Simulation summary

When the reaction O-H* + MoCp2H2 → O-MoH(C5H5)2* + H2 (MoCp2H2 = bis(cyclopentadienyl)dihydridomolybdenum) on Cu2O(100) with 5.6 bridging OH per nm² (a model of copper's native oxide) (1.43 nm² cell) is calculated with r2SCAN+rVV10 (remark: this method missed its lab check on barriers; a higher saddle may lie on the way; an unconfirmed saddle), the ΔE‡ (from the adsorbed state) is 2.15 eV and the apparent activation energy relative to the separated reactants is 1.08 eV. When the surface reaction Si<sub>2</sub>H<sub>6</sub>(ad) → SiH<sub>3</sub>SiH<sub>2</sub>(ad) + H(ad) on the Si termination of C54-TiSi<sub>2</sub>(111) in the presence of 10.3 preadsorbed Cl atoms per nm² (in-plane cell area 1.36 nm²) is calculated with optB88-vdW//rev-vdW-DF2 (remark: the same calculation in rev-vdW-DF2 missed its lab check on clean surfaces' barriers; the layer has a lower arrangement that the search missed; the barrier may be too high, as the path starts above the reactants' lowest state; the surface itself rearranges; counts from the reactant's rearranged layer; the top may be too high, as its layer is in a higher form than the reactant's; may include a further rebuilding of the surface; it binds differently on the clean surface), the transition-state energy relative to that on the clean surface, both referenced to the gas phase is 1.72 eV. We ran LAK on r2SCAN geometries on an In atom (bonded to 6 O at 2.06 to 2.40 Å) in reduced-density amorphous InGaZnO<sub>4</sub> (ρ = 5.53 g cm⁻³) (quenched structure 6, no defects) (remark: such values missed their lab check, which had only other elements; a learned potential made the glass) and found that its ¹¹⁵In quadrupole coupling C_Q (eQV_zz/h) is 203 MHz. We ran HSE06 on N on O's site next to N on O's site in β-Ga2O3 (C2/m) (charge +1, spin 1/2, on the O site with 3 Ga at a mean 1.87 Å and the O site with 3 Ga at a mean 1.87 Å, about C2h symmetry, nucleus: Ga with 5 O at 1.90 to 2.08 Å and 1 N at 2.30 Å, 2.3 Å from the atom with the most spin, mean of 2 alike) (remark: this charge is never the stable one; the isotropic part lacks core polarization) and found that its ⁶⁹Ga isotropic hyperfine coupling is 67.2 MHz and its ⁶⁹Ga anisotropic hyperfine parameter b (A∥ = a + 2b) is 11.0 MHz. When cyclo[CH(SiCl<sub>3</sub>)CHCHCHCH]* → cyclo[CH(SiCl<sub>2</sub>)CHCHCHCH]* + Cl* on Si-terminated RhSi(011) (MnP type, b < a < c) is calculated with r2SCAN+rVV10//rev-vdW-DF2 (remark: the same calculation in rev-vdW-DF2 missed its lab check), the activation energy from the adsorbed reactant is 1.47 eV and the transition-state energy relative to the gas-phase reactant is -0.49 eV. When the reaction HfCp2Cl2 → Hf(C5H5)2Cl* + Cl* (HfCp2Cl2 = dichlorobis(cyclopentadienyl)hafnium) on clean Ru(0001) surface (A = 1.01 nm² per cell) is calculated with r2SCAN+rVV10 (remark: other bonds change too), the atoms-in-molecules (AIM) charge of the reacting Ru atom at the transition state is -0.12 e, the atoms-in-molecules (AIM) charge of the reacting Hf atom at the transition state is 2.00 e and the atoms-in-molecules (AIM) charge of the reacting Cl atom at the transition state is -0.58 e. When a Ta self-interstitial in Ta<sub>2</sub>Si (I4/mcm) (one host Si atom pushed out of its lattice position) is calculated with RPBE + dilute-defect thermodynamics (remark: not checked against measurements), the effective energy of formation of the defect at low temperature, stoichiometric crystal is 7.15 eV. When one K atom on free-standing monolayer 1H-WSe2 with O in place of one Se of the upper face (where it lands from above, in a periodic sheet of 81 atoms) is calculated with HSE06+rVV10 on r2SCAN+rVV10 geometries (remark: the spin state depends on the k-mesh), the HOMO energy referenced to vacuum at the atom-bearing face is -3.19 eV and the E<sub>LUMO</sub> − E<sub>vac</sub> (atom side) is -2.94 eV. When the fourth transition state in the aqueous cleavage of the Y-O bond of YCl2(H2O)-OY(OH)2(H2O) (a cluster model of Y2O3) by HF2⁻ (3 further explicit waters, etchant at 1 mol/L, a path on which the metal first binds the new group; at this point: Y-O breaks) is calculated with ωB97M-V/SMD//B3LYP-D4, the Wiberg bond order (WBO) of the yttrium–oxygen bond to the leaving group is 0.06, the IAO partial charge of the central Y is 1.30 e and the q<sub>IAO</sub>(leaving O) is -0.70 e. When the reaction Mo(CO)3(cht·H)* + H2 → Mo(CO)2(cht·H)(H2)* + CO on amorphous SiO2 with 4.1 OH per nm², carrying the product of O-H* + Mo(cht)(CO)3 → O-Mo(CO)3(cht·H)* (1.45 nm² cell) is calculated with ωB97M-V//r2SCAN+rVV10 (remark: not checked against measurements; one patch of a glass that a learned potential made; the slab has a lower form), the reaction energy including product desorption, relative to the separated reactants is 0.71 eV. When the gas-phase dissociative electron attachment e⁻ + MoCl3(OiPr) → MoCl3 + OiPr⁻ is calculated with r2SCAN-D4//ωB97X-D3(BJ) (remark: not checked against measurements), the thermochemical onset at 0 K is 1.82 eV. When a surface Al atom (bonded to 3 N and 2 F; 1.7 Å below the adsorbate-free surface's top heavy atom) beside reacted SiCl4 (split into Cl3Si (on F) and Cl (on Al)) on F/AlN(0001) at θ = 0.75 F per surface Al (surface coverage 1.00 nm⁻²) is calculated with HSE06 ΔSCF on r2SCAN+rVV10 geometries (remark: its lab check passed, but had no case like this; the slab has an unscreened polarization field; the slab's own field lowers the top's lines by roughly 0.55 eV against the substrate's; other products may be lower), the aluminum 2p3/2 core-electron binding energy shift (ΔCEBE) from the same level in the substrate is 0.93 eV.